{"compound": "isolated system of one neutral beryllium atom and one neutral chromium atom", "system": "lowest electronic state found, spin-unrestricted", "method": "scalar-relativistic r2SCAN", "net number of unpaired spins (2 Å apart)": 6, "net number of unpaired spins (2.2 Å apart)": 6}
{"compound": "isolated system of one neutral argon atom and one neutral vanadium atom", "system": "lowest electronic state found, spin-unrestricted", "method": "scalar-relativistic PBE0", "remark": "unlike r2SCAN's", "net number of unpaired spins (0.25 Å apart)": 1, "net number of unpaired spins (1.3 Å apart)": 3, "net number of unpaired spins (1.4 Å apart)": 3, "net number of unpaired spins (1.5 Å apart)": 3}